Simulation summary

Within DFT-PBE, a neutral silicon-on-nickel antisite (SiNi) in ScNi2Si2 (No. 139) (25-site supercell) is found to have an average outward movement of the atoms coordinating the defect site of 0.122 Å and a maximum atomic displacement in the host lattice of 0.122 Å.

Within DFT-PBEsol, Y4SO5 (No. 18) is found to have a ΔHf of -3.3 eV atom⁻¹.

Within PBE+D3(BJ), a 2D sheet of TiSeTe (No. 156) (2 monolayers) (remark: doubtful) is found to have a work function Φ of 4.8 eV.

A film, in (110) orientation, of SrTe (around 9 angstroms thick, outermost strontium swapped out for zinc) was studied in DFT-HSE06, where its E_vac − E_CBM equals 5.4 eV.

The (100) surface of Zr4CAs4 (I4/mmm) (4.6 Å film) was studied in DFT-PBE (remark: doubtful: it includes the strain energy of another functional's geometry), where its E_surf equals 0.6 J/m2.

Within rigid-ion Morse (force field), GeSiO4 (No. 14) is found to have an average volume per atom of 9 Å3/atom.

Pt2Si (P-62m) was studied in AM05, where its density of electronic states g(E) within roughly 0.4 eV on either side of the Fermi level equals 0.216 states/eV per atom.

ScInAl2O6 (No. 146) was studied in MACE-MPA-0 (machine-learned potential), where its bulk modulus K equals 190 GPa.

Within SevenNet-0 (machine-learned potential), tellurium at the sulfur position (TeS) in NbPbS2 (No. 194) (1/16 substitution) is found to have an energy of substitution of 1.1 eV.

Pt8Si3Ge (No. 139) was studied in DFT-PBEsol, where its mass per unit volume equals 15.27 g cm⁻³, its mean nearest-neighbor separation equals 2.467 Å, its lattice parameter a equals 5.575 Å, its c lattice constant equals 12.02 Å, its average bond length from Si to its 8 closest atoms equals 2.468 Å and its average bond length from Ge to its 8 closest atoms equals 2.512 Å.

K2SiO3 (Cmcm) was studied in DFT-r2SCAN, where its me* equals 0.44 m0.

Within DFT-PBEsol, the (10-10) surface of Ta2NbN3 (P-62m) (9.0 Å film) is found to have an E_surf of 3.6 J/m2.

Scandium at the tungsten position (ScW) in WTiSe4 (No. 187) (1/4 substitution) was studied in rev-vdW-DF2, where its lattice parameter a equals 3.441 Å, its c lattice constant equals 12.74 Å, its doped-site bond distance d_avg, averaged over the 6 nearest neighbours equals 2.648 Å and its change in cell volume per atom equals 2.227 %.

A neutral Te-on-Se antisite (3-fold site) in Sb2SeTe2 (P1) (30-atom cell, from the pure elements) was studied in MACE-MPA-0+D3(BJ) (machine-learned potential), where its formation energy equals 0.3 eV.

Mo2Co2Ni (110) (No. 139) (5.5 Å thick layer) was studied in DFT (LDA), where its work function Φ equals 4.6 eV.

BaCoNiAs2 (100) (No. 119) (8.1 Å thick layer) was studied in DFT (LDA) (remark: doubtful: it includes the strain energy of another functional's geometry), where its E_surf equals 0.9 J/m2.

HfSnC2 (No. 8) was studied in DFT-PBE (remark: doubtful), where its me* equals 2.24 m0.

The (100) surface of ZrVNi4 (C2/m) (7.8 Å film) was studied in DFT (LDA), where its theoretical Eg equals 0.0 eV.

Within PBE+D2, a sheet of ZrNCl (R-3m) (2 layers) is found to have an E_vac − E_CBM of 4.8 eV.

A neutral Nb vacancy in a sheet of NbO2 (under +1% of biaxial strain in its plane, 36-atom cell) was studied in DFT-PBEsol (remark: doubtful), where its density of electronic states g(E) within roughly 0.4 eV on either side of the Fermi level equals 0.188 states/eV per atom.

Within DFT-PBE, Ga3AlN4 (11-20) (No. 156) (4.8 Å thick layer) is found to have an IP of 5.5 eV.

Within SevenNet-l3i5 (machine-learned potential), Y4NiPt3Sb4 (No. 215) is found to have a ΔHf of -1.2 eV atom⁻¹.

A neutral aluminum monovacancy (VAl) in RhAl3 (No. 221) (32-site supercell) was studied in DFT-PBEsol, where its average outward movement of the atoms coordinating the defect site equals -0.053 Å and its maximum atomic displacement in the host lattice equals 0.157 Å.

TiP-type HfAs (No. 194) was studied in DFT-PBEsol, where its lattice parameter a equals 3.757 Å, its c lattice constant equals 12.66 Å, its mass per unit volume equals 10.88 g cm⁻³, its mean nearest-neighbor separation equals 2.656 Å and its minimum distance between any two atoms equals 2.625 Å. Experiment gives HfAs (P63/mmc) a = 3.765, c = 12.68 Å (TiAs type, 298 K).